Simulation summary

p(2×2) asymmetric-dimer reconstruction of clean Si(100), surface Si atom (bonded to 3 Si, and to Si of the adsorbate; 0.4 Å below the adsorbate-free surface's top heavy atom; one of 2 alike) beside intact adsorbed SiH2, adsorption density 0.85 nm⁻² | PBEsol ΔSCF on r²SCAN+rVV10 geometries (remark: its lab check passed, but had no case like this) | BE(Si 2p3/2) relative to E_vac of the surface prior to adsorption (single-line experimental calibration): 104.10 eV | Si 2p3/2 binding energy shift relative to the substrate peak: -0.25 eV